Simulation summary

* PtAl2 (Fm-3m), interstitial C, most stable site, C takes a site of Pt and pushes that atom out, C next to 5 Al, host Pt displaced off the lattice sites: r²SCAN shortest C-Al distance 2.07 Å, distance of C from the nearest ideal Pt site (a vacated one) 0.68 Å